At the r²SCAN level, Co2GeSi (P2_1, #4) (uniaxial [100] strain of +1.5%, laterally clamped) shows a mean distance to the nearest neighbour of 2.324 Å, a shortest distance from Ge to its first shell of neighbours of 2.358 Å and a longest distance from Ge to its first shell of neighbours of 2.836 Å.
According to EAM (force field), CoAl3 (R-3m) (remark: doubtful: it relaxed to a cell whose proportions differ from the given one's by over 8%) has an elastic constant C44 of 36.14 GPa, a Poisson's ratio (Hill average) of 0.303, a longitudinal speed of sound in a polycrystal of 5.997 km/s, a transverse speed of sound in a polycrystal of 3.190 km/s and an elastic Debye temperature of 428.8 K.
According to PBE+D3(BJ), HfPtS4 (P2/m, #10) (uniaxial strain ∥ [001]: -1.5%) (remark: without LO-TO splitting) has a highest zone-center phonon of 350 cm⁻¹.
According to GGA-PBEsol, AlTaS4 (Cmmm) (+2% uniaxial strain along [100]) has a density of states within about 0.2 eV of the Fermi level of 0.166 states/eV per atom, an energy relative to the unstrained cell of 5.521 meV/atom and a uniaxial stress, positive in tension of 4.672 GPa.